Formula, Case, Functional, Remark, Quadrupole coupling C_Q of ¹¹⁵In [MHz], Field-gradient asymmetry η
low-density non-crystalline InGaZnO4 (mass density 5.53 g/cm³), "In atom (bonded to 5 O; 3.28 Å from the defect) at interstitial H (charge -1; as a hydroxyl; nearest metals In at 2.6 Å, Ga at 2.6 Å, Ga at 3.1 Å, In at 3.3 Å and Ga at 3.4 Å)", r²SCAN, "such values missed their lab check, which had only other elements; a learned potential made the glass; metals trap two of the electrons, and in HSE06 such forms are almost never as stable as charge +1", 327, 0.37